Calculated properties

| compound | space group | system | functional | remark | formation energy from the elements [eV atom⁻¹] | observed |
|---|---|---|---|---|---|---|
| Ru2As3N | Pm | - | r²SCAN+rVV10 | doubtful: it includes the strain energy of another functional's geometry | 0.0 | - |
| Co3Sn2 intermetallic | P4/mmm | - | DFT (PBEsol) | - | 0.1 | Co3Sn2 (NiAs type, P63/mmc): formation enthalpy -56.4 kJ/mol (298 K) |
| La6GePb2 | Amm2 | - | DFT (PBEsol) | - | -0.6 | - |
| Ag5HCl4 | I4/mmm | - | PET-MAD-S 1.6 (machine-learned potential) | - | -0.4 | - |
| ScTa2In3 intermetallic | Cmmm | - | r2SCAN meta-GGA | - | -0.1 | - |
| CdBe4Se2Te3 | R3m | - | PET-OMat-S (machine-learned potential) | - | -0.5 | - |
| In3AlRh2Ir2Fe4Hf4 | Fmm2 | - | PET-OMat-S (machine-learned potential) | - | -0.5 | - |
| HfZn2GeO6 | R3 | - | r2SCAN meta-GGA | - | -2.3 | - |
| rubidium lithium copper selenide RbLiCuSe2 | I-4m2 | - | DFT (PBEsol) | - | -0.8 | - |
| Sc5Ir4Pd intermetallic | P4/mmm | - | BEEF-vdW | doubtful: it includes the strain energy of another functional's geometry | -1.0 | - |
| W2AuSe4 | Fd-3m | - | r2SCAN meta-GGA | - | 0.1 | - |
| Pb3CdSe4 | P4/mmm | - | MACE-MPA-0 (machine-learned potential) | - | -0.5 | - |
| RuIrNi3Al5 intermetallic | P-1 | P-1 ordered phase, 33% dissimilar pairs | HSE06 hybrid DFT | doubtful: it includes the strain energy of another functional's geometry | -0.6 | - |
| La2PAs | Imma | - | PET-OMat-S (machine-learned potential) | - | -1.6 | - |
| Sn5Si4C | Imm2 | - | OFR2 | doubtful: it includes the strain energy of another functional's geometry | 0.4 | - |
| calcium magnesium nickel selenide CaMg2NiSe4 | Fmmm | - | r2SCAN meta-GGA | - | -1.3 | - |
| InGa3Al4N2P6 | Cm | - | DFT (PBEsol) | - | -0.3 | - |
| Y2NiZn intermetallic | P2_1/m | - | r2SCAN meta-GGA | - | -0.4 | - |
| ScGaCl6 | C2 | - | rev-vdW-DF2 | - | -1.8 | - |
| Al3InSbAs3 | Pmm2 | - | DFT (PBEsol) | - | -0.3 | - |
| C12H32N2S9 | C2 | - | SevenNet-0+D3(BJ) (machine-learned potential) | - | -0.2 | - |
| Sn8InTlZn6Ba4 | I-42m | - | SOGGA | doubtful: it includes the strain energy of another functional's geometry | -0.4 | - |
| monoclinic ZrO2 | P21/c | - | r2SCAN meta-GGA | - | -3.8 | formation enthalpy -1100.6 kJ/mol, or -3.8023 eV/atom (baddeleyite) |
| ScPtAgAl intermetallic | F-43m | - | r²SCAN+D3(BJ)-ATM | - | -0.8 | - |